{"formula": "the reaction Ru(chd)* → Ru* + chd* on Ru(10-11)", "case": "chd: 1,3-cyclohexadiene", "xc": "r²SCAN+rVV10//rev-vdW-DF2", "remark": "the same calculation in rev-vdW-DF2 missed its lab check; DFT didn't follow the whole path", "Ea from the adsorbed reactant [eV]": 1.26}
{"formula": "decomposition of surface-bound CCHCHCHCC to surface-bound CCCHCHCC and hydrogen adatom on Mo(321)", "xc": "r²SCAN+rVV10//rev-vdW-DF2", "remark": "the same calculation in rev-vdW-DF2 missed its lab check", "Ea from the adsorbed reactant [eV]": 1.01}